DFT results

ωB97X-D3(BJ) predicts that gaseous Ir(OMe)3⁺ (doublet, cation of: trimethoxoiridium) has a zero-point energy of 3.443 eV.
ωB97M-V/SMD//B3LYP-D4 gives the reaction of aqueous HF with Si(SiH3)2(OH)-H (a cluster model of silicon) that breaks the Si-H bond (3 added explicit waters, c(etchant) = 1 mol/L, along the associative path) (remark: this method missed its lab check) a gas-phase electronic contribution to ΔG‡ at 25 °C of 27.0 kJ mol⁻¹, a continuum solvation contribution to the Gibbs energy of activation at 25 °C of -6.6 kJ mol⁻¹, a contribution of the zero-point energy change to the free energy of activation at 25 °C of -3.4 kJ mol⁻¹, a thermal enthalpy part of the Gibbs energy barrier at 25 °C of 0.7 kJ mol⁻¹ and a -TΔS term in the Gibbs free energy barrier at 25 °C of 47.7 kJ mol⁻¹.
PBEsol on HSE06 geometries gives P_Al in alpha-aluminum(III) oxide [R-3c] (charge +1, spin 1/2, about C3 symmetry, nucleus: O with 4 Al at 1.85 to 1.97 Å, 4.88 Å from the atom with the most spin, mean of 3 alike) (remark: this charge is never the stable one) an isotropic hyperfine parameter a for ¹⁷O of -4.88 MHz, an anisotropic part b of the ¹⁷O hyperfine interaction (A∥ = a_iso + 2b) of -1.08 MHz, an eQV_zz/h at the ¹⁷O nucleus of 2.37 MHz and a spin density integrated over the atom's Voronoi cell of 0.007 electrons.
transition-state theory on rev-vdW-DF2//r2SCAN+rVV10 predicts that the reaction [C4H10O3P]* + Ru(chd)(CO)3 → [C4H10O3P]Ru(chd)(CO)2* + CO (Ru(chd)(CO)3 = tricarbonyl(1,3-cyclohexadiene)ruthenium) at a full inhibitor layer of butylphosphonic acid (bound by BuPO3H2 + OH* → PC4H10O3* + H2O; 3.4 per nm²) on amorphous SiO2 with 4.1 OH per nm² (1.45 nm² cell, gas at 10 Pa) (remark: not checked against measurements; from a constrained structure, not a true saddle; one patch of a glass that a learned potential made; the slab has a lower form; with estimated vibrations) has a log10(net TOF / s⁻¹) at 150 °C, without competing reactions of -16.6, a log10(net TOF / s⁻¹) at 250 °C, without competing reactions of -13.5 and a log10(net TOF / s⁻¹) at 350 °C, without competing reactions of -11.3.
PBEsol gives O-deficient t-Hf0.5Zr0.5O2 (P42/nmc) with 3.12% of O sites vacant and uncompensated (zero external stress, random alloy modelled by one Hf16Zr16O62 SQS) (remark: not checked against measurements) an ε∞ (mean) of 5.90.
ωB97X-D3(BJ) gives gaseous SiH2(nPr)⁻ (singlet, anion of: dihydrido(propyl)silicon) a q_Hirshfeld(Si) of -0.34 e, a Hirshfeld charge per terminal H on the central Si atom of -0.16 e and a Hirshfeld charge on the propyl ligand of -0.34 e.
r2SCAN+rVV10 gives lanthanum-doped Hf0.5Zr0.5O2 in the polar Pca2_1 phase, La on 6.25% of cation sites with compensating V_O on 1.56% of O sites ((111) layer biaxially strained by +3%, one Hf15Zr15La2O63 quasirandom cell, no configurational averaging) (remark: not checked against measurements) a lattice parameter a of 5.345 angstrom, a b lattice parameter of 5.134 angstrom and a unit-cell parameter c of 5.153 angstrom.
r2SCAN + Boltzmann transport predicts that ReBe2 [P63/mmc] (remark: this method missed its lab check) has an a-axis phonon-limited resistivity at 373 K of 22.7 micro-ohm cm, a ρc(373 K), phonon-limited of 15.6 micro-ohm cm and an orientationally averaged phonon-limited resistivity at 373 K of 19.7 micro-ohm cm.